An ultrathin sheet of Hf2 S2 Se4 Zr1 (space group Cm) (1 layer) was studied in rVV10, where its formation energy per atom equals -1.3 eV per atom.